First-principles data

Within RPBE on rescaled r2SCAN geometries, the bound N–vacancy pair, with the vacancy on the Al site, in Al<sub>3</sub>Sc in Pm-3m (remark: not checked against measurements) is found to have a log10 of the vacancies per host atom needed to trap half of the N (100 °C) of -9.4, a log10 of the vacancies per host atom needed to trap half of the N (400 °C) of -5.5 and a log10 of the vacancies per host atom needed to trap half of the N (800 °C) of -3.7.
The bound N–vacancy pair, with the vacancy on the Ti site, in AlTi in P4/mmm was studied in r²SCAN (remark: not checked against measurements; run without spin, though r2SCAN would give the crystal moments; a site further from the vacancy may bind it more), where its log10 of the vacancies per host atom needed to trap half of the N (100 °C) equals -1.5, its log10 of the vacancies per host atom needed to trap half of the N (400 °C) equals -1.3 and its log10 of the vacancies per host atom needed to trap half of the N (800 °C) equals -1.2.
Within RPBE on rescaled r2SCAN geometries, the bound N–vacancy pair, with the vacancy on the Ni site, in Ni<sub>3</sub>Si in Pm-3m (remark: not checked against measurements) is found to have a log10 of the vacancies per host atom needed to trap half of the N (100 °C) of -12.1, a log10 of the vacancies per host atom needed to trap half of the N (400 °C) of -7.2 and a log10 of the vacancies per host atom needed to trap half of the N (800 °C) of -4.9.
The bound N–vacancy pair, with the vacancy on the Si site, in RhSi in Pnma was studied in RPBE on rescaled r2SCAN geometries (remark: not checked against measurements), where its log10 of the vacancies per host atom needed to trap half of the N (100 °C) equals -13.8, its log10 of the vacancies per host atom needed to trap half of the N (400 °C) equals -8.0 and its log10 of the vacancies per host atom needed to trap half of the N (800 °C) equals -5.4.
The bound N–vacancy pair, with the vacancy on the Rh site, in AlRh in Pm-3m was studied in PBEsol on rescaled r2SCAN geometries (remark: not checked against measurements), where its log10 of the vacancies per host atom needed to trap half of the N (100 °C) equals -30.9, its log10 of the vacancies per host atom needed to trap half of the N (400 °C) equals -17.2 and its log10 of the vacancies per host atom needed to trap half of the N (800 °C) equals -10.9.
Within PBEsol on rescaled r2SCAN geometries, vacancy-trapped nitrogen in Mo in Im-3m (remark: not checked against measurements) is found to have a log10 of the vacancies per host atom needed to trap half of the N (100 °C) of -26.5, a log10 of the vacancies per host atom needed to trap half of the N (400 °C) of -14.7 and a log10 of the vacancies per host atom needed to trap half of the N (800 °C) of -9.3.
N trapped at a vacancy in Ni in Fm-3m (ferromagnetic) was studied in RPBE (remark: not checked against measurements), where its log10 of the vacancies per host atom needed to trap half of the N (100 °C) equals -6.1, its log10 of the vacancies per host atom needed to trap half of the N (400 °C) equals -3.7 and its log10 of the vacancies per host atom needed to trap half of the N (800 °C) equals -2.6.
The bound N–vacancy pair, with the vacancy on the Ru site, in AlRu in Pm-3m was studied in RPBE on rescaled r2SCAN geometries (remark: not checked against measurements), where its log10 of the vacancies per host atom needed to trap half of the N (100 °C) equals -5.7, its log10 of the vacancies per host atom needed to trap half of the N (400 °C) equals -3.6 and its log10 of the vacancies per host atom needed to trap half of the N (800 °C) equals -2.6.
The bound N–vacancy pair, with the vacancy on the Os site, in AlOs in Pm-3m was studied in PBEsol on rescaled r2SCAN geometries (remark: not checked against measurements), where its log10 of the vacancies per host atom needed to trap half of the N (100 °C) equals -9.1, its log10 of the vacancies per host atom needed to trap half of the N (400 °C) equals -5.4 and its log10 of the vacancies per host atom needed to trap half of the N (800 °C) equals -3.7.
The bound N–vacancy pair, with the vacancy on the Al site, in AlNi in Pm-3m was studied in PBEsol on rescaled r2SCAN geometries (remark: not checked against measurements; the lone vacancy reconstructs, with one Ni atom moved from its own site to a site of Al), where its log10 of the vacancies per host atom needed to trap half of the N (100 °C) equals -14.9, its log10 of the vacancies per host atom needed to trap half of the N (400 °C) equals -8.4 and its log10 of the vacancies per host atom needed to trap half of the N (800 °C) equals -5.3.